| Formula | Case | Method | Remark | Result |
|---|---|---|---|---|
| the aqueous reaction HF + Ge(GeH3)4 → GeF(GeH3)3 + GeH4 | undissociated molecules at 1 mol/L in pure water, no explicit solvent | LC-ωPBE-D3(BJ)/SMD//B3LYP-D4 | checked against only a few measurements; the continuum hydrates HF too weakly | Δ_rG(25 °C) -2.8 kJ/mol |
| the aqueous reaction H2O2 + H16GeSi9 (SMILES [SiH2]1[SiH]2[SiH2][SiH]3[SiH2][SiH]1[SiH2][GeH]([SiH2]2)[SiH2]3) → H2O + H16GeOSi9 (SMILES [O]1[SiH2][SiH]2[SiH2][SiH]3[SiH2][SiH]([SiH2]2)[SiH2][GeH]1[SiH2]3) | undissociated molecules at 1 mol/L in pure water, no explicit solvent | PBE0-D3(BJ)/SMD//B3LYP-D4 | checked against only a few measurements | Δ_rG(25 °C) -373.7 kJ/mol |
| aq. reaction producing H2O + GeF3(OGeH3) from H2O2 + GeF3(GeH3) | 1 M in pure H2O, no dissociation, no explicit solvent waters | r²SCAN-D4/SMD//B3LYP-D4 | checked against only a few measurements | Δ_rG(25 °C) -327.2 kJ/mol |
| the aqueous reaction H8N4Si2 (SMILES N[Si]1(N)N[SiH2]N1) + H3PO4 → Si(NH2)2(NHSiH2NH2)(OP(O)(OH)2) | undissociated molecules at 1 mol/L in pure water, no explicit solvent | PBE0-D3(BJ)/SMD//B3LYP-D4 | checked against only a few measurements | Δ_rG(25 °C) -129.8 kJ/mol |
| aq. reaction producing SiHF2(GeH3) + H2 from HF + SiH2F(GeH3) | 1 M in pure H2O, no dissociation, no explicit solvent waters | DLPNO-CCSD(T)/CBS//B3LYP-D4 plus ωB97M-V/SMD solvation | checked against only a few measurements; the continuum hydrates HF too weakly | Δ_rG(25 °C) -109.0 kJ/mol |
| aq. reaction producing SiH2(OH)2 + SnH4 from H2O + SiH2(OH)(SnH3) | 1 M in pure H2O, no dissociation, no explicit solvent waters | DLPNO-CCSD(T)/CBS//B3LYP-D4 plus ωB97M-V/SMD solvation | checked against only a few measurements | Δ_rG(25 °C) -92.1 kJ/mol |
| aq. reaction producing Si(OH)4 + GeH4 from H2O + Si(OH)3(GeH3) | 1 M in pure H2O, no dissociation, no explicit solvent waters | LC-ωPBE-D3(BJ)/SMD//B3LYP-D4 | checked against only a few measurements | Δ_rG(25 °C) -103.1 kJ/mol |
| reaction of Sn(OH)2(CH3)(OSn(OH)2(CH3)) with NH3 in water to yield Sn(OH)2(CH3)(NH2) and Sn(OH)3(CH3) | 1 M in pure H2O, no dissociation, no explicit solvent waters | ωB97M-V/C-PCM//B3LYP-D4 | checked against only a few measurements | Δ_rG(25 °C) 25.6 kJ/mol |
| aqueous reaction H2O + [Si(OH)3(OIn(OH)3)]⁻ → Si(OH)4 + [In(OH)4]⁻ | 1 M in pure H2O, no dissociation, no explicit solvent waters | PBE0-D3(BJ)/SMD//B3LYP-D4 | checked against only a few measurements | Δ_rG(25 °C) 22.9 kJ/mol |
| reaction of Si(OH)3(OAl(OH)2(H2O)) with H2O2 in water to yield Al(OH)2(OOH)(H2O) and Si(OH)4 | 1 M in pure H2O, no dissociation, no explicit solvent waters | ωB97M-V/C-PCM//B3LYP-D4 | checked against only a few measurements | Δ_rG(25 °C) 38.5 kJ/mol |
| aq. reaction producing H2O + Ge(OOH)(GeH3)3 from H2O2 + Ge(OH)(GeH3)3 | 1 M in pure H2O, no dissociation, no explicit solvent waters | ωB97M-V/C-PCM//B3LYP-D4 | checked against only a few measurements | Δ_rG(25 °C) 3.7 kJ/mol |
| aqueous reaction H3PO4 + [Si(OH)3(OAl(OH)3)]⁻ → Si(OH)3(OP(O)(OH)2) + [Al(OH)4]⁻ | 1 M in pure H2O, no dissociation, no explicit solvent waters | ωB97M-V/C-PCM//B3LYP-D4 | checked against only a few measurements | Δ_rG(25 °C) 37.2 kJ/mol |
| the aqueous reaction H3PO4 + SiH3(OSiH3) → P(O)(OH)2(OSiH3) + SiH3(OH) | undissociated molecules at 1 mol/L in pure water, no explicit solvent | r²SCAN-D4/SMD//B3LYP-D4 | checked against only a few measurements | Δ_rG(25 °C) 10.3 kJ/mol |
| aq. reaction producing SiH3(OH) + GeF4 from HF + GeF3(OSiH3) | 1 M in pure H2O, no dissociation, no explicit solvent waters | LC-ωPBE-D3(BJ)/SMD//B3LYP-D4 | checked against only a few measurements; the continuum hydrates HF too weakly | Δ_rG(25 °C) -0.4 kJ/mol |
| the aqueous reaction Si(NH2)3(N(CH3)(SiH3)) + H3PO4 → SiH3(NHCH3) + Si(NH2)3(OP(O)(OH)2) | undissociated molecules at 1 mol/L in pure water, no explicit solvent | DLPNO-CCSD(T)/CBS//B3LYP-D4 plus ωB97M-V/SMD solvation | checked against only a few measurements | Δ_rG(25 °C) -82.3 kJ/mol |
| aq. reaction producing Si(OH)2(NH2)(OSiH3) + SiH3(OH) from NH3 + Si(OH)2(OSiH3)2 | 1 M in pure H2O, no dissociation, no explicit solvent waters | PBE0-D3(BJ)/SMD//B3LYP-D4 | checked against only a few measurements | Δ_rG(25 °C) 48.8 kJ/mol |
| aq. reaction producing H2O + Ge(SiH3)(OSiH3)3 from H2O2 + Ge(SiH3)2(OSiH3)2 | 1 M in pure H2O, no dissociation, no explicit solvent waters | ωB97M-V/C-PCM//B3LYP-D4 | checked against only a few measurements | Δ_rG(25 °C) -457.9 kJ/mol |
| aqueous reaction HF + H16Ge10O2 (SMILES [OH][Ge]1([OH])[GeH]2[GeH2][GeH]3[GeH2][GeH]([GeH2]2)[GeH2][GeH]1[GeH2]3) → H17FGe10O2 (SMILES [OH][Ge]([OH])([F])[GeH]1[GeH2][GeH]2[GeH2][GeH2][GeH2][GeH]([GeH2]2)[GeH2]1) | 1 M in pure H2O, no dissociation, no explicit solvent waters | ωB97M-V/SMD//B3LYP-D4 | checked against only a few measurements; the continuum hydrates HF too weakly | Δ_rG(25 °C) -12.5 kJ/mol; electronic reaction energy -46.9 kJ/mol |
| the aqueous reaction H2O2 + S(GeH3)(GeH2OH) → H2O + S(GeH3)(OGeH2OH) | undissociated molecules at 1 mol/L in pure water, no explicit solvent | LC-ωPBE-D3(BJ)/SMD//B3LYP-D4 | checked against only a few measurements | Δ_rG(25 °C) -171.4 kJ/mol |
| the aqueous reaction HF + [Si(OH)3(BH3)]⁻ → SiF(OH)3 + [BH4]⁻ | undissociated molecules at 1 mol/L in pure water, no explicit solvent | DLPNO-CCSD(T)/CBS//B3LYP-D4 plus ωB97M-V/SMD solvation | ωB97M-V favors borates' fluorination far too much, to judge by measurements; the continuum hydrates HF too weakly | Δ_rG(25 °C) -143.8 kJ/mol |
| the aqueous reaction H2O2 + Si(OH)2(SiH3)2 → Si(OH)2(OOH)(SiH3) + SiH4 | undissociated molecules at 1 mol/L in pure water, no explicit solvent | ωB97M-V/SMD//B3LYP-D4 | checked against only a few measurements | Δ_rG(25 °C) -104.7 kJ/mol; electronic reaction energy -101.2 kJ/mol |
| reaction of Hf(NH2)3(NHHf(NH2)3) with H2O in water to yield Hf(NH2)4 and Hf(OH)(NH2)3 | 1 M in pure H2O, no dissociation, no explicit solvent waters | DLPNO-CCSD(T)/CBS//B3LYP-D4 plus ωB97M-V/SMD solvation | checked against only a few measurements | Δ_rG(25 °C) -71.0 kJ/mol |
| reaction of Ge(OH)3(OGeF2(OH)) with HF in water to yield GeF3(OH) and Ge(OH)4 | 1 M in pure H2O, no dissociation, no explicit solvent waters | DLPNO-CCSD(T)/CBS//B3LYP-D4 plus ωB97M-V/SMD solvation | checked against only a few measurements; the continuum hydrates HF too weakly | Δ_rG(25 °C) -8.1 kJ/mol |
| aqueous reaction CH3C(O)OOH + H8Si4 (SMILES [SiH2]1[SiH2][SiH2][SiH2]1) → CH3COOH + H8OSi4 (SMILES O1[SiH2][SiH2][SiH2][SiH2]1) | 1 M in pure H2O, no dissociation, no explicit solvent waters | LC-ωPBE-D3(BJ)/SMD//B3LYP-D4 | checked against only a few measurements | Δ_rG(25 °C) -516.8 kJ/mol |
| aqueous-phase reaction between Si(CH3)3(OSiF3) and H3PO4 giving SiF3(OP(O)(OH)2) and Si(OH)(CH3)3 | 1 M in pure H2O, no dissociation, no explicit solvent waters | PBE0-D3(BJ)/SMD//B3LYP-D4 | checked against only a few measurements | Δ_rG(25 °C) 37.1 kJ/mol |
| aq. reaction producing GeF2(GeH3)2 + GeH4 from HF + GeF(GeH3)3 | 1 M in pure H2O, no dissociation, no explicit solvent waters | DLPNO-CCSD(T)/CBS//B3LYP-D4 plus ωB97M-V/SMD solvation | checked against only a few measurements; the continuum hydrates HF too weakly | Δ_rG(25 °C) -30.4 kJ/mol |
| the aqueous reaction HF + Si(SiH3)(OSiH3)3 → SiF(SiH3)(OSiH3)2 + SiH3(OH) | undissociated molecules at 1 mol/L in pure water, no explicit solvent | r²SCAN-D4/SMD//B3LYP-D4 | checked against only a few measurements; the continuum hydrates HF too weakly | Δ_rG(25 °C) -29.9 kJ/mol |
| aq. reaction producing SiH3(OH) + SiCl(OH)(OSiH3)2 from HCl + Si(OH)(OSiH3)3 | 1 M in pure H2O, no dissociation, no explicit solvent waters | ωB97M-V/C-PCM//B3LYP-D4 | checked against only a few measurements | Δ_rG(25 °C) 23.0 kJ/mol |
| aq. reaction producing CH3(NH2) + Si(OH)4 from Si(OH)3(NHCH3) + H2O | 1 M in pure H2O, no dissociation, no explicit solvent waters | PBE0-D3(BJ)/SMD//B3LYP-D4 | checked against only a few measurements | Δ_rG(25 °C) -49.0 kJ/mol |
| the aqueous reaction CH3C(O)OOH + GeH(OH)(GeH3)2 → CH3COOH + Ge(OH)2(GeH3)2 | undissociated molecules at 1 mol/L in pure water, no explicit solvent | r²SCAN-D4/SMD//B3LYP-D4 | checked against only a few measurements | Δ_rG(25 °C) -366.3 kJ/mol |
| the aqueous reaction H2O + Sn(OH)3(OSn(OH)3) → Sn(OH)4 + Sn(OH)4 | undissociated molecules at 1 mol/L in pure water, no explicit solvent | DLPNO-CCSD(T)/CBS//B3LYP-D4 plus ωB97M-V/SMD solvation | checked against only a few measurements | Δ_rG(25 °C) -8.0 kJ/mol |
| aq. reaction producing PH3 + InF(OH)2(H2O) from HF + In(OH)2(PH2)(H2O) | 1 M in pure H2O, no dissociation, no explicit solvent waters | ωB97M-V/C-PCM//B3LYP-D4 | checked against only a few measurements | Δ_rG(25 °C) -15.3 kJ/mol |